DFT results

Si vacancy with added 4 H near the interface of amorphous SiO$_2$ on amorphous InGaZnO$_4$, 1.8 Å into the amorphous SiO2 from interface 1
functional: r2SCAN meta-GGA
remark: one site in one model; includes a wider rearrangement of the stack; an unsure charge correction; not checked against measurements
binding energy relative to 4 separated H interstitials 4.1 Å deep in amorphous SiO$_2$ (positive for binding), with the Fermi level at the a-InGaZnO$_4$ CBM: 7.88 eV